Simulation summary

thallium niobate (TlNbO3) [Pm-3m] by r²SCAN -> net spin moment 0.00 μB/atom
Rb5TaCu2P4 [P-1], temperature: 450 by r²SCAN -> κL along the highest-κ direction at 450 K (r2SCAN, BTE) 0.57 W m-1 K-1, isotropic average of the lattice thermal conductivity tensor at 450 K without isotopic disorder (phonon Boltzmann equation, r2SCAN meta-GGA) 0.43 W m-1 K-1, 4ph scattering rate Γ_4ph normalised by the total rate for heat-carrying modes at 450 K (BTE with r2SCAN force constants) 13 %, Λ50 at 450 K (phonon BTE, r2SCAN) 8.7 nm
CoLi3NiO5 [C2/m] by a learned potential, Reuss's bound at 300 K, on a structure that the potential relaxed and DFT didn't -> MLFF Reuss bound on the bulk modulus at T = 300 K 129.1 GPa
ScTc2 [Fd-3m] by PBEsol with the coupling to phonons -> Sommerfeld coefficient 14.89 mJ/(mol K²)
N2RaTa [P4/nmm] by r²SCAN+rVV10 -> enthalpy of formation -1.13 eV atom⁻¹
Li3Na5Nb8O24 [R3] by r²SCAN -> enthalpy of formation -2.75 eV atom⁻¹
B5C4Y4 [Immm] by r²SCAN -> net spin moment 0.00 μB/atom
lithium tetrahydroberyllate (Li2BeH4) [Pc] by r²SCAN -> maximum thickness-mode coupling k_t² for longitudinal bulk acoustic waves 17.4 %, piezoelectric charge coefficient d33 along the direction of its maximum 30.5 pC/N, maximum longitudinal piezoelectric stress coefficient 0.72 C/m2, maximum effective transverse piezoelectric coefficient e31,f 0.70 C/m2, highest longitudinal piezoelectric g constant 313.8 mV m/N, maximum energy harvesting figure of merit e31,f²/ε 6.2 GPa